HISS+SOC gives monoclinic ScAg5 (C2/m) a density of states within about 0.2 eV of the Fermi level of 0.369 states/eV per atom.
SOGGA gives tetragonal La2MnIr3As4 (P-4m2) a density of states within about 0.2 eV of the Fermi level of 0.480 states/eV per atom, a spin polarisation near the Fermi level of 14.71 % and a largest spin moment on one atom of 3.339 μB.